First-principles data

| Formula | Space group | System | Theory | Result |
|---|---|---|---|---|
| Tl3NbS4 | I-43m | temperature: 600, doping: 21 | a constant relaxation time in r2SCAN with spin-orbit coupling | S (n-type, 10²¹ cm⁻³, 600 K, constant τ) -114 μV/K; thermopower at 600 K for hole doping of 10²¹ cm⁻³ within the constant scattering time approximation 144 μV/K |
| ordered K0.5Na0.5CaCO3F | P-3m1 | - | DFT (r2SCAN) | volume per atom 13 Å3/atom |
| Mg2NiH4 | I-42m | - | r2SCAN+rVV10, without spin-orbit coupling | conduction-band effective mass 0.57 m_e |
| LiScIn2Cl6 | Fm-3m | - | r2SCAN+rVV10 | theoretical Kane energy E_P of the lowest direct interband transition 0.00 eV |